monoclinic HfO2, Cd-on-Hf substitution, charge -1, spin 1/2, about C1 symmetry, nucleus: O with 2 Hf at 2.08 to 2.13 Å, 1 O at 2.39 Å and 1 Cd at 2.46 Å, with the most spin | HSE06 (remark: this charge is never the stable one) | p-orbital spin population in the atom's PAW sphere: 0.592 electrons
α-quartz SiO2 [P3221], Hf on Si's site next to Hf on Si's site, charge +1, spin 1/2, about C1 symmetry, nucleus: O with 1 Si at 1.61 Å and 1 Hf at 1.90 Å, 2.51 Å from the atom with the most spin | HSE06 | p-orbital spin population in the atom's PAW sphere: 0.045 electrons
HfSiO4 [I4_1/amd], La-on-Hf substitution complexed with an Al-on-Si substitution, charge -1, spin 1/2, about C1 symmetry, nucleus: O with 1 Si at 1.64 Å and 2 Hf at 2.14 to 2.28 Å, 2.37 Å from the atom with the most spin | HSE06 | p-orbital spin population in the atom's PAW sphere: 0.134 electrons
bixbyite Y2O3, Ca-on-Y substitution, charge 0, spin 1/2, on the Y site with 6 O at a mean 2.28 Å, about C1 symmetry, nucleus: O with 4 Y at 2.27 to 2.35 Å, 2.82 Å from the atom with the most spin | HSE06 (remark: a lower, rearranged state exists) | p-orbital spin population in the atom's PAW sphere: 0.066 electrons
α-Al2O3, H in an interstitial position complexed with a Zn-on-Al substitution, charge -1, spin 1/2, about C3 symmetry, nucleus: O with 4 Al at 1.88 to 1.99 Å and 1 H at 2.04 Å, 2.04 Å from the atom with the most spin, mean of 3 alike | HSE06 (remark: this charge is never the stable one) | p-orbital spin population in the atom's PAW sphere: 0.041 electrons
monoclinic ZrO2 [P2_1/c], S-on-O substitution, charge +3, spin 1/2, on the O site with 3 Zr at a mean 2.09 Å, about C1 symmetry, nucleus: O with 3 Zr at 2.11 to 2.27 Å and 1 S at 2.20 Å, 2.2 Å from the atom with the most spin | HSE06 (remark: this charge is never the stable one) | p-orbital spin population in the atom's PAW sphere: 0.106 electrons
rutile GeO2, vacant O site complexed with a F-on-O substitution, charge 0, spin 1/2, about C2v symmetry, nucleus: O with 3 Ge at 1.88 to 1.89 Å, 4.37 Å from the atom with the most spin, mean of 4 alike | HSE06 | p-orbital spin population in the atom's PAW sphere: 0.003 electrons
beta-Ga2O3, H in an interstitial position complexed with a Ca-on-Ga substitution, charge +1, spin 1/2, on the Ga site with 6 O at a mean 2.00 Å, about C1 symmetry, nucleus: O with 3 Ga at 1.84 to 1.98 Å, 2.78 Å from the atom with the most spin | HSE06 | p-orbital spin population in the atom's PAW sphere: 0.061 electrons
wurtzite GaN [P6_3mc], Sc-on-Ga substitution complexed with a Ca-on-Ga substitution, charge 0, spin 1/2, about C1 symmetry, nucleus: N with 4 Ga at 1.92 to 1.96 Å, 2.88 Å from the atom with the most spin | HSE06 | p-orbital spin population in the atom's PAW sphere: 0.045 electrons
wurtzite AlN [P63mc], Ca on Al's site next to Ti on Al's site, charge +1, spin 1/2, about C1 symmetry, nucleus: N with 3 Al at 1.90 to 1.94 Å and 1 Ca at 2.21 Å, with the most spin | HSE06 | p-orbital spin population in the atom's PAW sphere: 0.494 electrons
HfZrO4 [Pc], F on O's site next to Si on Hf's site, polar orthorhombic phase, Hf and Zr in alternate (001) planes, charge 0, spin 1/2, on the O site with 2 Hf and 1 Zr at a mean 2.11 Å, about C1 symmetry, nucleus: O with 1 Si at 1.70 Å and 2 Zr at 2.11 to 2.26 Å, 1.7 Å from the atom with the most spin | HSE06 (remark: this charge is never the stable one) | p-orbital spin population in the atom's PAW sphere: 0.026 electrons
hexagonal La2O3 [P-3m1], Sn on La's site, charge -2, spin 1/2, about C1 symmetry, nucleus: O with 5 La at 2.39 to 2.88 Å, 3.38 Å from the atom with the most spin | HSE06 (remark: this charge is never the stable one) | p-orbital spin population in the atom's PAW sphere: 0.012 electrons
InGaZnO4 [P2/m], Rh-on-Ga substitution, Ga and Zn ordered in rows, charge -1, spin 1/2, about Cs symmetry, nucleus: O with 2 Zn at 1.92 Å, 1 Ga at 1.96 Å and 1 Rh at 2.25 Å, 2.25 Å from the atom with the most spin | HSE06 | p-orbital spin population in the atom's PAW sphere: 0.071 electrons
wurtzite ZnO, S-on-O substitution complexed with a S-on-O substitution, charge +1, spin 1/2, about Cs symmetry, nucleus: O with 4 Zn at 1.93 to 1.99 Å, 3.36 Å from the atom with the most spin, mean of 2 alike | HSE06 (remark: this charge is never the stable one) | p-orbital spin population in the atom's PAW sphere: 0.035 electrons
ZrSiO4 [I4_1/amd], Al-on-Si substitution, charge +1, spin 1, about C2 symmetry, nucleus: O with 1 Si at 1.63 Å and 2 Zr at 2.15 to 2.28 Å, 2.78 Å from the atom with the most spin, mean of 2 alike | HSE06 (remark: a lower, rearranged state exists) | p-orbital spin population in the atom's PAW sphere: 0.021 electrons
MgO [Fm-3m], Ga on Mg's site next to a vacancy of O, charge 0, spin 1/2, about C4v symmetry, nucleus: O with 5 Mg at 2.09 to 2.10 Å and 1 Ga at 2.34 Å, 2.34 Å from the atom with the most spin | HSE06 | p-orbital spin population in the atom's PAW sphere: 0.030 electrons
rutile TiO2, Mo-on-Ti substitution, charge -1, spin 3/2, about D2h symmetry, nucleus: O with 2 Ti at 1.91 Å and 1 Mo at 2.05 Å, 2.05 Å from the atom with the most spin, mean of 2 alike | HSE06 | p-orbital spin population in the atom's PAW sphere: -0.009 electrons
h-BN [P63/mmc], Be on B's site next to Be on B's site, at the measured lattice, charge -1, spin 1/2, about C2 symmetry, nucleus: N with 1 B at 1.41 Å and 2 Be at 1.58 Å, with the most spin | HSE06 | p-orbital spin population in the atom's PAW sphere: 0.476 electrons
β-Si3N4, Ge-on-Si substitution complexed with a B-on-Si substitution, charge 0, spin 1/2, about Cs symmetry, nucleus: N with 3 Si at 1.74 to 1.75 Å, 2.81 Å from the atom with the most spin, mean of 2 alike | HSE06 | p-orbital spin population in the atom's PAW sphere: 0.059 electrons